Computed values

1. bare (100) face of TiN, reaction RuO4 → RuO3* + O* at a full inhibitor layer of butyltrihydroxysilane (bound by Si(nBu)(OH)3 → SiC4H11O3* + ½ H2; 5.6 per nm²), surface cell area 1.78 nm², p = 10 Pa: transition-state theory on rev-vdW-DF2//r2SCAN+rVV10 (remark: not checked against measurements; from a constrained structure, not a true saddle; the final products' energy is unknown; with estimated vibrations) log10 of the net rate per site in s⁻¹ at 150 °C, ignoring competing reactions -39.4, log10 of the net rate per site in s⁻¹ at 250 °C, ignoring competing reactions -32.0, log10 of the net rate per site in s⁻¹ at 350 °C, ignoring competing reactions -26.9
2. amorphous HfO2 with a surface F density of 6.7 nm⁻², reaction Hf(MeCp)2Me(OMe) → Hf(MeCp)2(OMe)* + Me* (Hf(MeCp)2Me(OMe) = methoxo(methyl)bis(methylcyclopentadienyl)hafnium), 1.19 nm² supercell: optB88-vdW//r2SCAN+rVV10 (remark: not checked against measurements; one patch of a glass that a learned potential made; the slab has a lower form) reaction energy from the separated reactants to the adsorbed products, with the surface annealed -1.57 eV
3. amorphous SiO2 with a surface F density of 4.1 nm⁻², reaction Ru(PhEt)(Et-chd) → Ru(PhEt)* + Et-chd (Ru(PhEt)(Et-chd) = (1-ethyl-1,4-cyclohexadiene)(ethylbenzene)ruthenium), 1.45 nm² supercell: r2SCAN+rVV10 (remark: a structure isn't fully relaxed; an unconfirmed saddle; one patch of a glass that a learned potential made; the slab has a lower form) TS imaginary frequency (lower bound) 163 1/cm, ZPE correction to ETS (reference: separated reactants) -0.04 eV
4. W (110), bare, reaction C11H19O2* + H2 → Hthd + H* at a full inhibitor layer of 2,2,6,6-tetramethyl-3,5-heptanedione (enol) (bound by Hthd → C11H19O2* + ½ H2; 1.3 per nm²), surface cell area 1.48 nm², p = 10 Pa: transition-state theory on rev-vdW-DF2//r2SCAN+rVV10 (remark: r2SCAN+rVV10 missed its lab check on layers' densities and losses) Arrhenius activation energy for reaction from the adsorbed state (250 °C) 0.54 eV, log10 of the rate constant from the adsorbed state in s⁻¹ at 250 °C 4.5, log10 kr (reverse reaction, kr in s⁻¹) at 250 °C 10.9, Arrhenius activation energy for desorption of the gaseous product at 250 °C 2.41 eV, base-10 logarithm of the product desorption rate constant in s⁻¹ at 250 °C -2.9, log10 of the reactive sticking probability at 250 °C -21.5